Simulation summary

1. L12 Pt<sub>3</sub>Fe, (111) slab, slab thickness = 4.5 Å: vdW-DF-cx (remark: not the ground state; doubtful: it includes the strain energy of another functional's geometry) surface energy 2.27 J/m²
2. IrSn<sub>2</sub> [Fm-3m], (110) slab, slab thickness = 11.2 Å: WC (remark: doubtful: it includes the strain energy of another functional's geometry) surface energy 1.05 J/m²
3. lithium nickel dioxide (LiNiO<sub>2</sub>) [C2/m], (100) slab, slab thickness = 7.1 Å: DFT-PBEsol surface energy 1.22 J/m²
4. β-trigermanium tetranitride [P6<sub>3</sub>/m], (0001) slab, slab thickness = 6.2 Å: DFT-PBE (remark: doubtful: it includes the strain energy of another functional's geometry) surface energy 1.89 J/m²
5. zinc-blende copper monochloride [F-43m], (110) slab, slab thickness = 7.7 Å: PET-MAD-S 1.6+D3(BJ) (machine-learned potential) (remark: doubtful: the cells may differ in a second way, such as a distortion that only some of them made, so their differences needn't come from the stated change) surface energy 0.20 J/m²
6. Ca<sub>2</sub>Y<sub>2</sub>CAs<sub>2</sub> [P-6m2], (11-20) slab, slab thickness = 4.2 Å: DFT (LDA) (remark: doubtful: it includes the strain energy of another functional's geometry) surface energy 0.81 J/m²
7. lanthanum lutetium oxide (LaLuO<sub>3</sub>) [P2<sub>1</sub>/m], (010) slab, slab thickness = 7.5 Å: DFT-PBEsol (remark: doubtful: it includes the strain energy of another functional's geometry) surface energy 1.10 J/m²
8. bismuth selenide iodide (BiSeI) [Pnma], (010) slab, slab thickness = 4.2 Å: DFT-PBE surface energy 0.15 J/m²